{"formula": "Li3OCl", "sg": "Pm-3m", "case": "+2.25% biaxial strain in the (111) plane", "xc": "PBEsol", "strain energy [meV/atom]": 3.965, "average in-plane stress (tensile positive) [GPa]": 2.774}
{"formula": "Ru3Si2", "sg": "P-6m2, no. 187", "xc": "r2SCAN+rVV10", "density of electronic states g(E) within roughly 0.2 eV on either side of the Fermi level [states/eV per atom]": 0.926}
{"formula": "PdSe2", "case": "sheet", "xc": "WC", "orientationally averaged effective hole mass (harmonic average) [m0]": 1.041}
{"formula": "In3PAsBi", "sg": "Pm, no. 6", "xc": "PBE", "D_calc [g cm⁻³]": 5.753, "average nearest-neighbour interatomic distance [angstrom]": 2.681, "lattice parameter a [angstrom]": 7.775, "lattice parameter b [angstrom]": 4.453, "length of lattice vector c [angstrom]": 10.99, "lattice angle β of the conventional cell [°]": 90.31}
{"formula": "Ba2SnTiO6", "sg": "Amm2, no. 38", "case": "under uniaxial strain of +1% in the [001] direction", "xc": "r²SCAN", "electron effective mass [m0]": 0.47}
{"formula": "ordered PbGe0.25Sn0.75", "sg": "P2, no. 3", "xc": "PET-OMat-S (machine-learned potential)", "remark": "without LO-TO splitting", "top zone-centre optical mode [1/cm]": 179}
{"formula": "silicon(IV) oxide", "sg": "Fddd, no. 70", "case": "uniaxial strain ∥ [100]: +1%, transverse dimensions constant", "xc": "PBE", "electron effective mass [m0]": 0.55, "measured": "SiO2 (amorphous): electron mass 0.5 m_e (film, tunnelling effective mass, thermally grown thin oxide, Fowler-Nordheim tunnelling)"}
{"formula": "SnGeSi10", "sg": "Cm, no. 8", "xc": "PBEsol", "electron effective mass [m0]": 0.26}
{"formula": "HfCrCN", "sg": "R3m", "case": "on the lattice of HfWCN", "xc": "rev-vdW-DF2", "density of electronic states g(E) within roughly 0.2 eV on either side of the Fermi level [states/eV per atom]": 0.470, "mean Fermi speed [10⁵ m/s]": 2.861, "spin polarization near EF [%]": 57.22, "largest local magnetic moment (spin contribution) [μ_B]": 2.515}
{"formula": "PtPdTe4", "sg": "P2_1/c, no. 14", "xc": "r²SCAN", "lattice parameter a [angstrom]": 6.678, "lattice parameter b [angstrom]": 6.667, "length of lattice vector c [angstrom]": 6.640, "D_calc [g cm⁻³]": 9.123, "average nearest-neighbour interatomic distance [angstrom]": 2.733, "lattice angle β of the conventional cell [°]": 90.73}
{"formula": "Mo2S3Se", "sg": "P-3m1", "xc": "LDA", "remark": "doubtful: it includes the strain energy of another functional's geometry", "relative energy vs. P3m1 ordering [meV/atom]": 1.287}
{"formula": "zinc-blende gallium monoarsenide", "sg": "F-43m, no. 216", "xc": "MS2", "orientationally averaged effective hole mass (harmonic average) [m0]": 0.112, "measured": "hole mass 0.47 m_e (averaged mass)"}
{"formula": "ordered Ta0.6Nb0.4C", "sg": "C2/m, no. 12", "case": "biaxial ε∥ = +2.4%, (010) plane", "xc": "WC", "density of electronic states g(E) within roughly 0.2 eV on either side of the Fermi level [states/eV per atom]": 0.346}
{"formula": "SrCaZr2O6", "sg": "P4/mmm, no. 123", "xc": "LDA", "remark": "doubtful: it includes the strain energy of another functional's geometry", "formation energy per atom [eV atom⁻¹]": -3.7}
{"formula": "CuPt-ordered InSb0.5As0.5", "xc": "r²SCAN", "remark": "doubtful", "density of electronic states g(E) within roughly 0.2 eV on either side of the Fermi level [states/eV per atom]": 0.016}
{"formula": "Ca2SiCO6", "sg": "R32, no. 155", "xc": "SevenNet-l3i5 (machine-learned potential)", "Hill shear modulus [GPa]": 29.36, "polycrystalline Young's modulus (Hill) [GPa]": 76.76, "C11 [GPa]": 139.0, "C12 [GPa]": 57.11, "C13 [GPa]": 41.45, "C33 [GPa]": 74.74}
{"formula": "fcc elemental tin", "xc": "PBEsol+D3(BJ)", "remark": "doubtful: it includes the strain energy of another functional's geometry", "total energy with respect to the diamond structure [meV/atom]": -82.47}
{"formula": "Hf8Al4CN3", "sg": "P-3m1", "case": "+1.5% biaxial strain in the (0001) plane", "xc": "PBEsol", "strain component in the direction normal to (0001) [%]": -1.154}
{"formula": "ordered Cd0.1Zn0.9", "sg": "Amm2, no. 38", "xc": "r²SCAN", "average volume per atom [Å³/atom]": 15}
{"formula": "Ba3SrZr2O8", "sg": "Amm2, no. 38", "case": "under uniaxial strain of +3% in the [001] direction", "xc": "PBE", "remark": "doubtful", "orientationally averaged effective hole mass (harmonic average) [m0]": 1.435}
{"formula": "magnesium hafnate", "sg": "Pm-3m, no. 221", "xc": "HSE06@PBE", "calculated energy band gap [eV]": 2.2}
{"formula": "Li2VNbO6", "sg": "R-3", "xc": "PBE0", "calculated Eg^dir [eV]": 3.294}
{"formula": "SnCSi2O8", "sg": "C2, no. 5", "case": "biaxial ε∥ = -1.5%, (010) plane", "xc": "PBE", "electron effective mass [m0]": 0.65}
{"formula": "NiRu2", "sg": "P-3m1, no. 164", "xc": "SevenNet-0 (machine-learned potential)", "formation energy per atom [eV atom⁻¹]": 0.1}
{"formula": "RuCo", "sg": "P3m1, no. 156", "xc": "PBEsol", "average volume per atom [Å³/atom]": 12}
{"formula": "RuIn3", "sg": "P4_2/mnm, no. 136", "case": "under uniaxial strain of +3% in the [110] direction", "xc": "PBEsol", "remark": "doubtful: the gap is so narrow that the bands may be crossed or inverted", "calculated energy band gap [eV]": 0.1}
{"formula": "Pd3Cu3Sn2", "sg": "R-3m, no. 166", "xc": "PBE", "formation energy per atom [eV atom⁻¹]": -0.3}
{"formula": "GaAlPSb", "sg": "R3m, no. 160", "xc": "PBE+D4", "minimum optical phonon frequency ω_min at the Γ point (imaginary modes negative) [1/cm]": 59.82}
{"formula": "In3Al2As4Sb", "sg": "Cm, no. 8", "xc": "PET-OMAD-S (machine-learned potential)", "Hill shear modulus [GPa]": 27.10, "polycrystalline Young's modulus (Hill) [GPa]": 69.77, "Poisson's ratio (Voigt–Reuss–Hill average)": 0.287, "HV (empirical estimate) [GPa]": 4.092, "speed of sound (longitudinal, polycrystalline) [km s⁻¹]": 4.259, "S-wave velocity of the polycrystalline material [km s⁻¹]": 2.327}
{"formula": "Ba3Ta2VO9", "sg": "P-3m1, no. 164", "xc": "r²SCAN", "magnetic moment per atom [μB/atom]": 0.2}
{"formula": "TaNb3P4", "sg": "C2", "case": "+2.25% uniaxial strain along [100]", "xc": "PET-OMAD-S (machine-learned potential)", "strain energy [meV/atom]": 7.884, "uniaxial stress (+ tensile, − compressive) [GPa]": 7.247}
{"formula": "LiCu2", "sg": "P6/mmm, no. 191", "xc": "SevenNet-l3i5 (machine-learned potential)", "average volume per atom [Å³/atom]": 13}